Computed values

orthorhombic SiSe2 by DFT-LDA (remark: doubtful: it relaxed to a cell whose proportions differ from the given one's by over 8%) => direction-averaged hole mass mh (harmonic mean) 1.097 m_e
tetragonal PbTiO3 (space group P4mm, tetragonal), +2% biaxial strain in the (110) plane by GGA-PBEsol => direction-averaged hole mass mh (harmonic mean) 0.511 m_e, strain energy 5.659 meV/atom, average in-plane stress (tensile positive) 3.533 GPa
ordered Mg0.25Cd0.75S0.375Se0.625 (space group Cm, monoclinic), -1% biaxial strain in the (001) plane by GGA-PBE => direction-averaged hole mass mh (harmonic mean) 0.348 m_e, strain energy 1.324 meV/atom, average in-plane stress (tensile positive) -0.666 GPa
ordered CdS0.25Se0.5Te0.25 (space group Cm, monoclinic) by TASK => direction-averaged hole mass mh (harmonic mean) 0.363 m_e
ordered LiTa0.5Nb0.5O3 (space group R-3, rhombohedral), +1.5% uniaxial strain along [0001], other dimensions held by GGA-PBE => direction-averaged hole mass mh (harmonic mean) 1.937 m_e, strain energy 1.837 meV/atom, uniaxial stress (+ tensile, − compressive) 4.093 GPa
ordered ScTa0.5Nb0.5O4 (space group P2, monoclinic), +2.25% shear strain between [010] and [100] by GGA-PBE (remark: doubtful) => direction-averaged hole mass mh (harmonic mean) 2.778 m_e
Pb2ZrSnO6 (space group P4mm, tetragonal), +0.5% biaxial strain in the (110) plane by GGA-PBEsol => direction-averaged hole mass mh (harmonic mean) 0.996 m_e, strain energy 0.431 meV/atom, average in-plane stress (tensile positive) 1.250 GPa
AlNbO4 (space group P-4m2, tetragonal), at 20 GPa by GGA-PBE (remark: doubtful) => direction-averaged hole mass mh (harmonic mean) 1.097 m_e
ordered NaGa0.5Al0.5O2 (space group C2/m, monoclinic) by GGA-PBEsol (remark: doubtful) => direction-averaged hole mass mh (harmonic mean) 1.471 m_e
Mg5Hg2SeTe6 (space group Imm2, orthorhombic) by r²SCAN => direction-averaged hole mass mh (harmonic mean) 0.493 m_e
Al3BP4 (space group R3m, rhombohedral), on the lattice of Al3BAs4 by DFT-LDA => direction-averaged hole mass mh (harmonic mean) 0.278 m_e
MgZn5O6 (space group R3) by GGA-PBEsol => direction-averaged hole mass mh (harmonic mean) 0.575 m_e